Simulation summary

We ran r²SCAN on the (010) surface of Ca3Ga2Ge2 (space group Immm) (4.4 Å film) and found that its mean distance to the closest neighbouring atom is 2.663 Å, its z<sub>max</sub> − z<sub>min</sub> of the slab's atomic positions is 2.981 Å and its smallest interatomic separation is 2.431 Å.
We ran PBEsol on LaTi<sub>2</sub>O<sub>6</sub> (space group I-42m, tetragonal) and found that its density of electronic states g(E) within roughly 0.4 eV on either side of the Fermi level is 0.522 states/eV per atom.
We ran r2SCAN+rVV10 on the (110) surface plane of FeRh<sub>2</sub>In (space group Fm-3m, cubic) (t<sub>film</sub> = 4.4 Å) and found that its density of electronic states g(E) within roughly 0.2 eV on either side of the Fermi level is 0.509 states/eV per atom, its spin polarization near the Fermi level is -20.67 % and its largest local spin magnetic moment μ<sub>spin</sub> is 3.464 μ_B.
When TiNbMo2N4 (space group P-6m2) is calculated with r²SCAN, the unit-cell parameter a is 2.878 Å, the c lattice constant is 11.29 Å, the density ρ is 7.971 g/cc, the mean distance to the closest neighbouring atom is 2.171 Å and the smallest interatomic separation is 2.149 Å.
When Nb<sub>5</sub>Co<sub>6</sub>Pt (space group Immm, orthorhombic) is calculated with LDA (remark: doubtful: it includes the strain energy of another functional's geometry), the heat of formation is -0.2 eV/atom.
We ran r²SCAN on the point defect F<sub>C</sub> (site 1 of 2) in Nb<sub>4</sub>WC<sub>2</sub>N<sub>3</sub> (space group P3m1, trigonal) (site fraction 1/8) and found that its unit-cell parameter a is 2.966 Å, its c lattice constant is 14.44 Å, its average distance from the dopant site to its 6 nearest neighbors is 2.320 Å and its volume change per atom is 0.268 %.
We ran SevenNet-l3i5 (machine-learned potential) on Hg2ZnS3 (space group Cmc21) and found that its bulk modulus K is 54 GPa.
We ran HSE06 on the (001) surface plane of Y<sub>3</sub>Sc<sub>2</sub> (space group C2/c, monoclinic) (t<sub>film</sub> = 4.1 Å) and found that its calculated band gap is 0.0 eV.